Simulation summary

Task: estimate the WC result for Ni2LuSi2 [I4/mmm, no. 139] (on the lattice of ScNi2Si2).
Answer: electronic density of states near the Fermi level (within about 0.2 eV) 0.645 states/eV per atom

Task: estimate the PET-OMat-S (machine-learned potential) result for AlY4InN6 [P3m1, no. 156].
Answer: V/N 17 A^3/atom